Calculated properties

We ran hybrid DFT (HSE06) on Sr5Ga6O14 [P21/c] and found that its n-type Fermi surface complexity factor Nv*K* from HSE06 is 1, its HSE06 electron effective mass along the lightest direction is 0.37 m0, its HSE06 electron effective mass along the heaviest direction is 0.40 m0, its HSE06 minimum direct CB1–CB2 splitting near the CBM is 1.43 eV, its assured Nv*K* for electrons (HSE06) is 1 and its assured conduction-band density of states effective mass at the HSE06 level is 0.37 m0.
When Be2Ge2AsP3 [C2] is calculated with hybrid DFT (HSE06), the n-type Fermi surface complexity factor Nv*K* from HSE06 is 1.7, the HSE06 electron effective mass along the lightest direction is 0.34 m0, the HSE06 electron effective mass along the heaviest direction is 0.72 m0, the HSE06 minimum direct CB1–CB2 splitting near the CBM is 0.02 eV, the assured Nv*K* for electrons (HSE06) is 1.7 and the assured conduction-band density of states effective mass at the HSE06 level is 0.61 m0.
We ran hybrid DFT (HSE06) on Mg3Sn2O7 [#36] and found that its n-type Fermi surface complexity factor Nv*K* from HSE06 is 1, its HSE06 electron effective mass along the lightest direction is 0.32 m0, its HSE06 electron effective mass along the heaviest direction is 0.34 m0, its HSE06 minimum direct CB1–CB2 splitting near the CBM is 2.19 eV, its assured Nv*K* for electrons (HSE06) is 1 and its assured conduction-band density of states effective mass at the HSE06 level is 0.32 m0.
When In3AsP2 [#9] is calculated with hybrid DFT (HSE06), the n-type Fermi surface complexity factor Nv*K* from HSE06 is 0.9, the HSE06 electron effective mass along the lightest direction is 0.07 m0, the HSE06 electron effective mass along the heaviest direction is 0.07 m0, the HSE06 minimum direct CB1–CB2 splitting near the CBM is 0.82 eV, the assured Nv*K* for electrons (HSE06) is 0.9 and the assured conduction-band density of states effective mass at the HSE06 level is 0.07 m0.
We ran hybrid DFT (HSE06) on ordered MgTe0.5Se0.5 [#160] and found that its n-type Fermi surface complexity factor Nv*K* from HSE06 is 1, its HSE06 electron effective mass along the lightest direction is 0.21 m0, its HSE06 electron effective mass along the heaviest direction is 0.22 m0, its HSE06 minimum direct CB1–CB2 splitting near the CBM is 1.81 eV, its assured Nv*K* for electrons (HSE06) is 1 and its assured conduction-band density of states effective mass at the HSE06 level is 0.21 m0.